Simulation summary

We ran r²SCAN+rVV10 on Ba2MgSe3 [Pnma] and found that its specific heat capacity at constant volume c_V (T = 298 K) is 0.268 J/g·K.

We ran r²SCAN+rVV10 on AlBiS3 [P21/c] and found that its specific heat capacity at constant volume c_V (T = 298 K) is 0.335 J/g·K.

When CdF6Pd [R-3] is calculated with r2SCAN meta-GGA, the specific heat capacity at constant volume c_V (T = 298 K) is 0.495 J/g·K.

We ran r2SCAN meta-GGA on SrZr(BO3)2 [R-3] and found that its specific heat capacity at constant volume c_V (T = 298 K) is 0.547 J/g·K.

When YbBr2 (ytterbium dibromide) [Pbca] is calculated with r²SCAN+rVV10, the specific heat capacity at constant volume c_V (T = 298 K) is 0.220 J/g·K.

When CaMg6NiO8 [P4/mmm] is calculated with r²SCAN+U, the specific heat capacity at constant volume c_V (T = 298 K) is 0.825 J/g·K.

When LaP5O14 (lanthanum ultraphosphate) [P21/c] is calculated with r2SCAN meta-GGA, the specific heat capacity at constant volume c_V (T = 298 K) is 0.598 J/g·K.

When HgCrO4 (mercury(II) chromate) [Cmcm] is calculated with r2SCAN meta-GGA, the specific heat capacity at constant volume c_V (T = 298 K) is 0.358 J/g·K.

We ran r2SCAN meta-GGA on GaAlS3 [Cc] and found that its specific heat capacity at constant volume c_V (T = 298 K) is 0.556 J/g·K.

We ran r2SCAN meta-GGA on MgCdS2 [Pna21] and found that its specific heat capacity at constant volume c_V (T = 298 K) is 0.448 J/g·K.

When MgSb2Sr2 [Cmc21] is calculated with r²SCAN+rVV10, the specific heat capacity at constant volume c_V (T = 298 K) is 0.271 J/g·K.

When C6H6ClNO2 [P21/m] is calculated with r²SCAN+rVV10, the specific heat capacity at constant volume c_V (T = 298 K) is 0.979 J/g·K.

We ran r2SCAN meta-GGA on CuO2Rb3 [P21/c] and found that its specific heat capacity at constant volume c_V (T = 298 K) is 0.390 J/g·K.

When Ag2MgS4Si [I-42m] is calculated with r2SCAN meta-GGA, the specific heat capacity at constant volume c_V (T = 298 K) is 0.444 J/g·K.

When La3S6Sc [Pnnm] is calculated with r2SCAN meta-GGA, the specific heat capacity at constant volume c_V (T = 298 K) is 0.354 J/g·K.

We ran r2SCAN meta-GGA on CuEr2O14S2Te2 [P-1] and found that its specific heat capacity at constant volume c_V (T = 298 K) is 0.393 J/g·K.

When F6IrRu [P312] is calculated with r2SCAN meta-GGA, the specific heat capacity at constant volume c_V (T = 298 K) is 0.393 J/g·K.

We ran r²SCAN+U on CaMnO3 (calcium manganese oxide) [R-3] and found that its specific heat capacity at constant volume c_V (T = 298 K) is 0.651 J/g·K.

We ran r2SCAN meta-GGA on Li8N2Se [I41md] and found that its specific heat capacity at constant volume c_V (T = 298 K) is 1.27 J/g·K.

We ran r2SCAN meta-GGA on LiMgPO4 (lithium magnesium orthophosphate) [Pnma] and found that its specific heat capacity at constant volume c_V (T = 298 K) is 0.912 J/g·K.

We ran r2SCAN meta-GGA on GaS3Sc [Pnma] and found that its specific heat capacity at constant volume c_V (T = 298 K) is 0.527 J/g·K.

We ran r2SCAN meta-GGA on LaO12Y7 [I212121] and found that its specific heat capacity at constant volume c_V (T = 298 K) is 0.427 J/g·K.

When ordered Cd0.5Zn0.5Te [Cm] is calculated with r²SCAN+rVV10, the specific heat capacity at constant volume c_V (T = 298 K) is 0.224 J/g·K.

When CaTi4(PO4)6 [R-3] is calculated with r2SCAN meta-GGA, the specific heat capacity at constant volume c_V (T = 298 K) is 0.701 J/g·K.

We ran r2SCAN meta-GGA on ordered In0.125Ga0.875As [F-43m] and found that its specific heat capacity at constant volume c_V (T = 298 K) is 0.310 J/g·K.

When Li2BaSiS4 [I-42m] is calculated with r2SCAN meta-GGA, the specific heat capacity at constant volume c_V (T = 298 K) is 0.564 J/g·K.

We ran r²SCAN+rVV10 on C4H7NO4 (aminosuccinic acid) [P21] and found that its specific heat capacity at constant volume c_V (T = 298 K) is 1.09 J/g·K.

When FeLaN2 [P3121] is calculated with r2SCAN meta-GGA, the specific heat capacity at constant volume c_V (T = 298 K) is 0.361 J/g·K.

We ran r2SCAN meta-GGA on LaMg2MnN4 [Pmn21] and found that its specific heat capacity at constant volume c_V (T = 298 K) is 0.500 J/g·K.

When Ag2LiO4V [I-4] is calculated with r2SCAN meta-GGA, the specific heat capacity at constant volume c_V (T = 298 K) is 0.463 J/g·K.

When Bi2HgRb4 [R-3m] is calculated with r²SCAN+rVV10, the specific heat capacity at constant volume c_V (T = 298 K) is 0.180 J/g·K.

We ran r2SCAN meta-GGA on α-BiClO3Se and found that its specific heat capacity at constant volume c_V (T = 298 K) is 0.331 J/g·K.